First-principles data

| crystal | space group | system | functional | remark | result | expt. |
|---|---|---|---|---|---|---|
| ordered Ta0.5Nb1.5O5 | Pm, #6 | - | r²SCAN | - | average volume per atom 17 Å³ per atom | - |
| dizinc titanate | P4322, #95 | - | PBEsol+SOC | - | calculated width of the largest electronic gap close to EF 2.297 eV; calculated energy of the lowest unoccupied state relative to the highest occupied state 2.297 eV | Zn2TiO4 (cubic inverse spinel, Fd-3m): optical gap = 3.44 eV (direct Tauc plot, phase assigned within multiphase powder, diffuse reflectance Tauc plot) |
| BaSr3Zr4O12 | Pm | Sn substituting for Zr (site 1 of 2), 1 in 8 | r²SCAN | - | calculated width of the largest electronic gap close to EF 4.283 eV; calculated energy of the lowest unoccupied state relative to the highest occupied state 4.283 eV | - |
| sodium hexafluorobismuthate | R-3, #148 | Li at the Na position (Li_Na), 1 of 4 replaced | HSE06 | doubtful: it includes the strain energy of another functional's geometry | energy of substitution 0.1 eV | - |